Task: estimate the r2SCAN+rVV10 result for YMnTe₃ (space group P2₁/m, monoclinic).
Answer: resistivity times mean free path along worst axis 79.0 ×10⁻¹⁶ Ω m² and spin polarisation of current 91 %

Task: estimate the r2SCAN result for Sc₅Al₃ (space group I4/mmm, tetragonal).
Answer: resistivity times mean free path along worst axis 49.6 ×10⁻¹⁶ Ω m²

Task: estimate the r2SCAN result for Nb₃Fe₄B₇ (space group Cmcm, orthorhombic).
Answer: resistivity times mean free path along worst axis 33.7 ×10⁻¹⁶ Ω m² and spin polarisation of current 34 %

Q: What does r2SCAN give for Ba3AuGa (space group C2/m)?
A: The resistivity times mean free path along worst axis is 68.3 ×10⁻¹⁶ Ω m² and the spin polarisation of current is -2 %.